DFT results

r2SCAN+rVV10 predicts that AlEt3 adsorbed on bare InP(110) (not dissociated, surface concentration 0.68E14 cm-2) has a shortest bond from adsorbate Al to surface P of 2.49 Å and a largest change in Al-C bond length on adsorption of 0.070 Å.